According to r²SCAN, Sr₂SnPbSi [No. 6] has a DOS within ~0.2 eV of E_F of 0.343 states/eV per atom.

According to GGA-PBEsol, WZrTa₂Ge₂ [No. 107] (on the lattice of HfZrTa2Ge2) has a DOS within ~0.2 eV of E_F of 0.623 states/eV per atom.

At the r2SCAN-L level, SrTiPt₂Ga [No. 119] (-1% biaxial strain in the (001) plane) shows a DOS within ~0.2 eV of E_F of 0.999 states/eV per atom, an energy relative to the unstrained structure of 1.830 meV/atom and a direction-averaged in-plane stress σ_ip (positive for tension) of -1.135 GPa.

According to PBEsol+SOC, ScMn₂Si₂ [No. 139] (on the lattice of DyMn2Si2) has a DOS within ~0.2 eV of E_F of 0.596 states/eV per atom, a maximum atom-resolved spin moment of 1.866 Bohr magnetons and a largest magnitude of the atomic orbital moment μ_L of 0.028 Bohr magnetons.

According to GGA-PBEsol, ZrTiMoPd [No. 216] has a DOS within ~0.2 eV of E_F of 0.493 states/eV per atom, a mean Fermi velocity ⟨v_F⟩ of 3.740 10⁵ m/s, a VRH shear modulus G of 70.28 GPa, an E_Hill of 185.9 GPa, a C11 of 279.9 GPa and a C12 of 122.1 GPa.

At the GGA-PBEsol level, Fe2InB2 [Cmmm] (on the lattice of Fe2AlB2) shows a DOS within ~0.2 eV of E_F of 0.637 states/eV per atom, an electron spin polarization in an energy window around E_F of -36.39 % and a maximum atom-resolved spin moment of 0.738 Bohr magnetons.

According to rVV10, Ta₂VFeCo₂ [No. 12] has a DOS within ~0.2 eV of E_F of 1.152 states/eV per atom.

At the DFT-LDA level, TiNiGa [No. 189] (-0.5% biaxial strain in the (10-10) plane) shows a DOS within ~0.2 eV of E_F of 0.670 states/eV per atom.

At the HISS level, Co₂PtNi [No. 139] (-2% biaxial strain in the (100) plane) (remark: doubtful: the run may have ended in a false, metastable or unconverged electronic or spin state) shows a DOS within ~0.2 eV of E_F of 0.293 states/eV per atom, an electron spin polarization in an energy window around E_F of -36.19 %, a maximum atom-resolved spin moment of 2.203 Bohr magnetons, an energy relative to the unstrained structure of 39.84 meV/atom and a direction-averaged in-plane stress σ_ip (positive for tension) of 0.075 GPa.

At the MS-PBEl level, Sr2Au2NiO2Se2 [I4/mmm] shows a DOS within ~0.2 eV of E_F of 0.211 states/eV per atom and an electron spin polarization in an energy window around E_F of -65.54 %.

According to GGA-PBEsol, D03 Cu₃Al (-1% uniaxial strain along [001]) has a DOS within ~0.2 eV of E_F of 0.266 states/eV per atom and a mean Fermi velocity ⟨v_F⟩ of 11.76 10⁵ m/s.

According to r²SCAN, Cu₃Au₂Sn [No. 12] (-3% biaxial strain in the (010) plane) has a DOS within ~0.2 eV of E_F of 0.297 states/eV per atom.

According to HSE, tantalum arsenide (TaAs) [No. 189] has a DOS within ~0.2 eV of E_F of 0.302 states/eV per atom.

At the GGA-PBEsol level, Sc2TiN2 [R-3m] (on the lattice of Sc2ZrN2) shows a DOS within ~0.2 eV of E_F of 0.514 states/eV per atom, a direction-averaged Drude plasma frequency of 2.602 eV, a basal-plane Drude plasma energy ħω_p of 3.006 eV, a ħω_p,c of 1.496 eV, a ⟨ρλ⟩ (orientational average) of 24.36 10⁻¹⁶ Ω m² and a product of resistivity and electron mean free path in the ab plane of 17.84 10⁻¹⁶ Ω m².

At the DFT-LDA level, Au₅SiP [No. 123] shows a DOS within ~0.2 eV of E_F of 0.291 states/eV per atom.

According to WC, Mg₂WRh₃ [No. 123] has a DOS within ~0.2 eV of E_F of 0.628 states/eV per atom.